Computed values

ordered Ga0.5Al1.5BP3 (C2), Te dopant on a P site (next to 2 Al and 2 B), 1 in 18 by r²SCAN (remark: doubtful) => substitutional energy 1.71 eV
HfPt2Si2 (I4/mmm), neutral Hf vacancy, 25-atom cell, from the pure elements by r²SCAN => E_f 1.80 eV
Co2PtTe6(11-20) surface (P-31m), 13.4 Å film by BEEF-vdW => density of electronic states g(E) within roughly 0.2 eV on either side of the Fermi level 0.698 states/eV per atom
ScAgCuIn (F-43m), (110) surface, 13.8 Å film by MGGAC => calculated Eg 0.00 eV
Nb3In (Pm-3n), Ta dopant on a Nb site, 1 in 24 by r²SCAN => substitutional energy 0.12 eV
TiNi4Cu3(100) surface (I4/mmm), 7.3 Å film by HSE => work function Φ 4.34 eV
stannite Cu2ZnSnS4, Zr dopant on a Sn site, 1 in 4 by HSE => substitutional energy -2.93 eV
LaCrP2O8 (P-3), neutral missing P atom, 36-atom cell by r²SCAN => net magnetic moment of the simulation cell (spin only) 4 μ_B, largest atomic spin magnetic moment 1.255 μ_B
Mg5Rh6Bi(010) surface (Cmmm), 19.8 Å film by HSE => density of electronic states g(E) within roughly 0.2 eV on either side of the Fermi level 0.299 states/eV per atom
InGa2Al4P7 (Imm2), neutral Ga vacancy (site 1 of 2), 28-atom cell, from the pure elements by GGA-PBEsol => E_f 3.06 eV
RbIn5S8 (C2/m), P dopant on a S site (site 4 of 4), 1 in 16 by DD-r2SCANH => calculated HOMO-LUMO gap 1.388 eV, net magnetic moment of the simulation cell (spin only) 1 μ_B, largest atomic spin magnetic moment 0.443 μ_B
TiSi(010) surface (Cmcm), 4.7 Å film by LDA (remark: doubtful: it includes the strain energy of another functional's geometry) => surface energy σ 1.91 J m-2